[r2SCAN] β-silicon carbide, potassium at the silicon position (KSi), q = +1, 2 unpaired spins: distance from K to C (the 4 nearest C) = 2.34 Å, stretching force constant between K and C (the 4 nearest C) = 6.1 eV/Å²